Calculated properties

rev-vdW-DF2 gives breakdown of Co(CH2CHCH2)(CO) already adsorbed on Co/Si-terminated CoSi2(110) into Co(CO)* and CH2CHCH2* (remark: a much lower path may exist) a Co-C bond length in the transition state (breaking bond) of 2.66 Å, an absolute value of the transition-state imaginary frequency, frozen slab of 104 cm⁻¹, a Bader charge on the adsorbate in the transition state (net) of -1.71 e and an E_ZPE(TS) − E_ZPE(IS) of -0.11 eV.

r²SCAN ΔSCF on r²SCAN+rVV10 geometries gives a Hf atom (in C12H30HfN3; bonded to 3 N, and to 3 O of the surface) of the adsorbed product of the step O-H* + Hf(NEt2)4 → O-Hf(NEt2)3* + HNEt2 on hydroxylated α-Al2O3(0001), with 15.3 bridging OH per nm² (coverage 0.73 per nm²) (remark: its lab check passed, but had no case like this; its calibration, in a metal, may not carry over; the product may have lower forms; less sure for a transition metal in a compound) a Hf 4f7/2 binding energy (referenced to the vacuum level of the adsorbate-free surface, calibrated to one measured line) of 19.47 eV.

DFT-PBEsol gives Mg-Ta co-doped h-BN-like AlN (16.7% Mg, 8.33% Ta of cation sites), constrained to be planar (clamped to the wurtzite phase's (0001) plane at -2% biaxial strain, one quasi-random Al36Mg8Ta4N48 cell) (remark: the same calculation in HSE06 missed its lab check) a theoretical energy band gap (counting any defect levels) of 0.49 eV.

DFT-r2SCAN gives an O atom (bonded to 2 In and 1 Ga; to 2 In, 1 Ga and 1 Zn without the defect; 2.82 Å from the defect) at an O vacancy (charge +2; the missing O was bonded to 2 In, 1 Ga and 1 Zn; nearest metals Ga at 2.3 Å, In at 2.3 Å, In at 2.5 Å, Zn at 2.7 Å and In at 3.6 Å) in amorphous indium gallium zinc oxide with an atomic ratio of In:Ga:Zn = 4:1:1 (remark: such values missed their lab check; a learned potential made the glass; includes a lasting rearrangement of the glass) a C_Q(¹⁷O) of 4.78 MHz and a η_Q of 0.66.

ωB97M-V//r²SCAN+rVV10 predicts that BCl3 adsorbed on methylated amorphous SiO2 with 2.8 × 10¹⁴ Si-CH3/cm² and 1.4 × 10¹⁴ OH/cm² (SiOCH model) (1.45 nm² cell) (remark: not checked against measurements; one patch of a glass that a learned potential made; the slab may have a lower form) has an energy change on adsorption of the intact molecule (negative if bound) of -0.54 eV.

r²SCAN ΔSCF predicts that N on O's site next to N on O's site in HfSiO4 (I41/amd) (charge 0, atom: N with 1 N at 1.53 Å, 1 Si at 1.73 Å and 2 Hf at 2.23 to 2.24 Å, part of the defect) (remark: such values missed their lab check) has a N 1s BE shift referenced to the nitrogen-on-oxygen defect with charge -1 of 2.90 eV, an initial-state term of ΔE_B(N 1s) (reference: N on the O site, defect charge -1) of 2.81 eV and a final-state component of the N 1s CLS (vs. N_O with q = -1) of 0.09 eV.

DFT-r2SCAN predicts that 1/6[11-2](111) slip in Al3Sc (Pm-3m) (between atomic planes 2.29 Å apart, under 3% compressive strain along the plane's normal, counting the work against that constant stress) (remark: not checked against measurements) has an unstable stacking fault energy γ_usf with relaxation only normal to the slip plane of 751 mJ/m², a normalised shear displacement at the peak of the γ-line, out-of-plane relaxation only of 0.77, a peak restoring shear stress from the GSFE curve, normal-only relaxation of 9.29 GPa and a γ-surface energy at the full slip vector, atoms relaxed only perpendicular to the slip plane of 705 mJ/m².

r²SCAN+rVV10 predicts that a pseudomorphic Mg overlayer on single-layer WSe2 (2 monolayers) has a WF of 3.37 eV, a d_min(first layer–Se_sub) of 2.80 Å and an absolute value of the Hirshfeld-projected spin moment per atom, top layer of 0.00 μ_B.

ωB97M-V//ωB97X-D3(BJ) gives the product complex of the gas-phase protolysis Ir(acac)(CO)2 + HCl → IrCl(CO)2 + Hacac (singlet; Hacac: acetylacetone (enol), acac: acetylacetonate) (remark: not checked against measurements) an enthalpy change from the free reactants at 298 K of -42.6 kJ/mol.

LC-ωPBE-D3(BJ)/SMD//B3LYP-D4 gives the aqueous cleavage of the Si-H bond of Si(SiH3)3-H (a cluster model of silicon) by OH⁻ with N(CH3)4⁺ (3 further explicit waters, etchant at 1 mol/L, its parts already together, associative path) (remark: this method missed its lab check) an activation free energy at 25 °C (largest rise from the reactants or any earlier minimum) of 80.4 kJ/mol and a base-10 logarithm of the per-bond Eyring rate in s⁻¹ at 25 °C and a pre-associated etchant concentration of 1 mol L⁻¹ of -1.3.

transition-state theory with Eckart tunneling on CCSD(T)//ωB97X-D3(BJ) predicts that gas-phase ligand exchange between MoOCl4 and SiH2Cl2 to form MoH(O)Cl3 and SiHCl3 (remark: not checked against measurements; its basis overbinds saddles with such heavy atoms, so the barrier is probably too low) has a log10 k_HPL at 100 °C (k in cm³/molecule/s) of -24.9, a log10 k_HPL at 200 °C (k in cm³/molecule/s) of -22.9, a log10 k_HPL at 300 °C (k in cm³/molecule/s) of -21.5 and a log10 k_HPL at 400 °C (k in cm³/molecule/s) of -20.5.

PBEsol ΔSCF on r²SCAN+rVV10 geometries gives a C atom (bonded to 3 H and C) of intact adsorbed EtSH on clean monoclinic ZrO2(-111) surface (coverage 0.75 per nm²) (remark: not checked against measurements) a ΔE_B(C 1s) relative to C bonded to 3 H and C in C2H5SH(g) of -0.80 eV.

DFT-r2SCAN predicts that the Σ43 (761)[-111] symmetric tilt grain boundary in fcc Rh (remark: not checked against measurements; a lower structure may exist; may depend on the cell's size) has an ideal work of separation of 4.05 J/m2.

rev-vdW-DF2 predicts that a bilayer of α-In2Se3 (fourfold side down) on α-In2Se3 (fourfold side up) sliding from AcBbA BcCaB to AcBbA CaAbC stacking (at -1% biaxial strain, sites lettered from the bottom, anions in capitals) (remark: not checked against measurements; a layer's own planes slip at some shifts, so it may keep its form only by symmetry; sensitive to the choice of valence shells) has an E_b of 15.80 meV Å⁻² and an interlayer shear strength of 294 MPa.

PBE0-D3(BJ)//ωB97X-D3(BJ) predicts that the gas-phase ion-pair formation e⁻ + PtMe → Pt⁻ + CH3⁺ + e⁻ (remark: not checked against measurements) has a thermochemical threshold at 0 K of 11.06 eV.

DFT-PBEsol predicts that a 3-atom Rh cluster on Si(111), with one CH3 on each top Si atom (lowest form found, unreacted with the surface) (remark: the same calculation in r2SCAN+rVV10 missed its lab check; may include a change of the surface itself) has a formation energy per atom relative to the bulk metal of 3.26 eV and an average binding energy per atom of the supported cluster, free-atom reference (positive = bound) of 3.41 eV.

DFT-PBEsol gives polar orthorhombic (Pca21) HfO2 with Sr on 3.12% of the cation sites and compensating vacancies on 1.56% of the O sites ((111) film at -2% biaxial strain, one quasi-random Hf31SrO63 cell, uniform polarization reversal with oxygen crossing the cation planes, through Pbcm) (remark: the same calculation in r2SCAN+rVV10 missed its lab check; real films switch at far lower fields) an ideal coercive field from the steepest point of the switching energy profile, forward of 18.6 MV/cm and an intrinsic coercive field from max. dE/dP along the path, backward switching of 21.5 MV/cm.

RPBE ΔSCF on r²SCAN+rVV10 geometries gives a surface Ir atom (bonded to 9 Ir, and to O of the adsorbate; 0.1 Å above the adsorbate-free surface's top heavy atom; one of 3 alike) beside intact adsorbed RuO4 on bare Ir(111) (coverage 0.98 per nm²) (remark: its lab check passed, but had no case like this; at best metastable, as a reacted form is lower) an Ir 4f7/2 core-level binding energy (CLBE, Fermi-level reference, aligned to one measured peak) of 60.98 eV and a ΔBE(Ir 4f7/2) vs. the substrate peak of 0.17 eV.

ωB97M-V/C-PCM//B3LYP-D4 predicts that Si–O bond scission by water in the low-k SiOCH cluster model Si(CH3)2F–OSiH3 under aqueous conditions (3 further explicit waters, in pure water, associative path) (remark: this method missed its lab check; the change with temperature is unreliable; a lower path may exist) has a log10 of the reaction rate per bond in 1/s from the Eyring equation for pure water at 80 °C of -5.9 and a log10 of the reaction rate per bond in 1/s from the Eyring equation for pure water at 160 °C of -4.1.

DFT (LDA) predicts that a (110) superlattice of perovskite SrTiO3 and LaAlO3 (2 and 2 cation planes in turn, stress-free, space group P2/m, pseudocubic axes a ≤ b) (remark: not checked against measurements) has an a-axis lattice constant of 3.788 Å, a cell length b of 3.816 Å, a c of 3.803 Å, a V_cell/Z of 54.98 Å^3, an average bond angle at anions shared by neighboring octahedra of 169.9 deg and a maximum deviation from 90° of the angles between lattice vectors of 0.1 deg.

rev-vdW-DF2 predicts that an ordered monolayer of the carboxylic acid C7H6O2 (R-COOH → RCOO* + ½ H2, R = phenyl) on (100) face of bare copper (4.51 molecules per nm², 2 per cell) (remark: this kind of calculation missed its lab check) has a monolayer thickness d between the uppermost atoms of the uncoated substrate and of the molecules, neglecting H of 6.7 Å.

ωB97M-V/C-PCM//B3LYP-D4 gives Si–O bond cleavage in Si(OSiH3)F2-OSiH3 (a cluster model of SiO2) by aqueous NH2OH attacking through its O atom (3 further explicit waters, etchant at 1 mol/L, an alternative to the lowest path found, associative path) (remark: this method missed its lab check) an activation free energy at 25 °C (largest rise from the reactants or any earlier minimum) of 64.1 kJ/mol.

B2GP-PLYP-D3(BJ)//ωB97X-D3(BJ) gives the gas-phase dissociative ionization e⁻ + Si(vinyl)F2 → Si(vinyl)F⁺ + F + 2 e⁻ (remark: not checked against measurements) a thermochemical threshold at 0 K of 13.68 eV.

PBE0-D3(BJ)//ωB97X-D3(BJ) predicts that the gas-phase reaction Ru(C2H5)Cp(CO) + Si(OH)2(OSiH3)2 → RuH(OSi(OH)(OSiH3)2)(C2H5)Cp(CO) (second reactant: a molecular model of a geminal silanol; surface modeled: silica) (remark: not checked against measurements) has a singlet TS enthalpy relative to isolated reactants (T = 298 K) of 63.8 kJ/mol.

rev-vdW-DF2//r²SCAN+rVV10 gives the hydroxylated (0001) surface of wurtzite ZnO, bearing 5.6 bridging OH per nm², after uptake of 5.5 HF per nm² (1.08 nm² cell) (remark: a rebuilt layer, which a real surface needn't reach; the polar slab has an unscreened field) a surface-modification-induced change in vacuum level relative to the electrostatic potential at the slab center of 2.96 eV.

LAK on r²SCAN geometries predicts that an O atom (bonded to 2 In and 1 Zn; to 2 In, 1 Ga and 1 Zn without the defect; 2.33 Å from the defect) at an O vacancy (charge +2; the missing O was bonded to 2 In and 1 Zn; nearest metals Zn at 2.0 Å, In at 2.4 Å, In at 2.5 Å, In at 3.4 Å and In at 3.5 Å) in amorphous indium gallium zinc oxide with an atomic ratio of In:Ga:Zn = 5:1:3 (remark: such values missed their lab check; a learned potential made the glass) has a C_Q(¹⁷O) of 4.13 MHz.

PBE0-D3(BJ) gives gaseous TaO(NEt2)3 a molecular dipole of 3.52 D, a highest occupied molecular orbital (HOMO) energy of -5.85 eV, a theoretical H-L gap of 5.55 eV, a ZPE of 1101.6 kJ/mol, a standard molar entropy at 298 K of 689 J/(mol K) and a strongest IR band position (harmonic) of 2981 cm⁻¹.

r²SCAN-D4//ωB97X-D3(BJ) predicts that the gas-phase dissociation SiH3(OiPr) → SiH3 + OiPr (remark: not checked against measurements) has a dissociation energy at 0 K of 4.41 eV.

rev-vdW-DF2//r²SCAN+rVV10 gives the reaction Sr* + 2 F* + Sn(acac)2(g) → Sr vacancy + SrF(acac)(g) + SnF(acac)(g) at a top Sr atom (originally bonded to 7 F) on SrF2(111) (1.29 nm² cell) (remark: r2SCAN+rVV10 missed its lab check on which materials etch) a net reaction energy per atom removed of 5.54 eV.

r²SCAN+rVV10 predicts that the reaction HfCp(NMe2)3 → C11H22HfN3* + H* (by C-H scission; HfCp(NMe2)3 = (cyclopentadienyl)tris(dimethylamido)hafnium) at a full inhibitor layer of CF3COOH (bound by CF3COOH → C2OF3* + O* + ½ H2; 3.4 per nm²), less one molecule per cell, on bare tungsten(110) (1.48 nm² cell) (remark: not checked against measurements; a product has no bond to the surface, and might desorb) has a reaction energy to the adsorbed products, relative to the separated reactants of -1.84 eV.

r²SCAN+rVV10//rev-vdW-DF2 predicts that the reaction MoCp(NO)* → Mo(Cp)* + NO* on Mo(110) (remark: the same calculation in rev-vdW-DF2 missed its lab check; only an estimate, as no saddle converged) has an activation energy (E_a) relative to the adsorbed reactant state of 1.05 eV.

DFT-r2SCAN gives N on O's site in a stack of monoclinic HfO2(010) between W(110) electrodes (1.5 Å from the electrode's outer plane at interface 1, at a site bonded to 1 Hf + 2 W, 9.4×10¹³ per cm²) (remark: one site in one model; the defect moves or rebonds away from this site; includes a wider rearrangement of the stack; only its sign was checked against measurements) an electron Schottky barrier shift (positive if the effective work function rises) of 0.06 eV.